Calculated properties

Calculations on In<sub>2</sub>Ga<sub>2</sub>P<sub>3</sub>As (space group No. 6) with optB88-vdW yield an average volume per atom of 24.9 Å^3/atom. Calculations on CaAlGe (space group P-6m2) with LDA+SOC yield a calculated VBM–CBM gap of 0.00 eV. With DFT-PBEsol, we obtain for Al<sub>2</sub>GeO<sub>2</sub> (space group No. 139) (in the Sc<sub>2</sub>GeO<sub>2</sub> lattice) a density of states within about 0.2 eV of the Fermi energy of 0.313 states/eV per atom. With DFT (r2SCAN), we obtain for hcp Ni (space group P63/mmc) (-2% biaxial strain in the (10-10) plane) a lowest ω<sub>opt</sub>(Γ) (< 0 if imaginary) of 103.2 cm^-1.